First-principles data

Ag5Ge2O6 (P-31m) by DFT (r2SCAN) => states at the Fermi level 0.13 per eV per atom
Mg3PtAl3Ge2 (P-62m) by DFT (r2SCAN) => states at the Fermi level 0.18 per eV per atom
MgZn2Al3 (No. 71) by DFT (r2SCAN) => states at the Fermi level 0.30 per eV per atom
Mg3TcN4 (Pmn21) by DFT (r2SCAN) => states at the Fermi level 0.30 per eV per atom
TaVRu (No. 129) by DFT (r2SCAN) => states at the Fermi level 0.57 per eV per atom
YRhZn (Pnma) by DFT (r2SCAN) => states at the Fermi level 0.48 per eV per atom
Sc3PSe2 (No. 12) by DFT (r2SCAN) => states at the Fermi level 0.47 per eV per atom
Zr6In2Al (P-62m) by DFT (r2SCAN) => states at the Fermi level 0.95 per eV per atom
Ba3Al2Sn2 (Immm) by DFT (r2SCAN) => states at the Fermi level 0.35 per eV per atom
Y3MgC3 (No. 51) by r2SCAN+rVV10 => states at the Fermi level 0.28 per eV per atom
TbCo4B (No. 191) by DFT (r2SCAN) => states at the Fermi level 0.55 per eV per atom
Sr2Pd6In (No. 12) by DFT (r2SCAN) => states at the Fermi level 0.32 per eV per atom
Na3Ni2PtO6 (No. 12) by r2SCAN+U => states at the Fermi level 0.55 per eV per atom
VMoIrSi (No. 216) by DFT (r2SCAN) => states at the Fermi level 0.24 per eV per atom
Y2NiC4 (No. 72) by DFT (r2SCAN) => states at the Fermi level 0.20 per eV per atom
Mg2Pd3Ag3 (No. 47) by DFT (r2SCAN) => states at the Fermi level 0.19 per eV per atom
LaBe13 (Fm-3c) by DFT (r2SCAN) => states at the Fermi level 0.20 per eV per atom
CaAu6Sb2 (No. 12) by DFT (r2SCAN) => states at the Fermi level 0.32 per eV per atom
Ba2Sb (No. 139) by r2SCAN+rVV10 => states at the Fermi level 0.45 per eV per atom
SrPt4Ga6 (P-6m2) by DFT (r2SCAN) => states at the Fermi level 0.38 per eV per atom
orthorhombic Ba2HoCu3O7 by DFT (r2SCAN) => states at the Fermi level 0.19 per eV per atom
NbPdGa (I4mm) by DFT (r2SCAN) => states at the Fermi level 0.40 per eV per atom
Ba2LaFe2O7 (No. 139) by r2SCAN+U => states at the Fermi level 0.072 per eV per atom
ordered SrRh2Sn0.5Ge1.5 (No. 115) by DFT (r2SCAN) => states at the Fermi level 0.46 per eV per atom